Computed values

- Pb2Hg3S2Te3 [#44], pressure: 6 GPa: GAM volume 27.5 Å^3/atom
- Ba2TlVO6 [#148]: HSE06 hybrid DFT (remark: doubtful: the cell is unstable against strain in DFT) shear modulus (VRH average) 69.82 GPa, Young's modulus (Voigt–Reuss–Hill average) 181.2 GPa, second-order elastic constant C11 243.3 GPa, second-order elastic constant C12 102.9 GPa, second-order elastic constant C13 101.1 GPa, second-order elastic constant C33 245.0 GPa
- PdGeF6 [R-3m]: HSE06 hybrid DFT (remark: doubtful) directional harmonic mean hole mass ⟨1/m_h*⟩⁻¹ 3.045 m₀
- Ga4AlSb5 [#8]: DFT-LDA (remark: doubtful: the gap is so narrow that the bands may be inverted) electron effective mass m* 0.02 m₀